DFT results

TaCl5 on clean NiAl(110), coverage 1.08 per nm², intact | vdW-DF2 | shortest bond from adsorbate Ta to surface Ni: 2.53 Å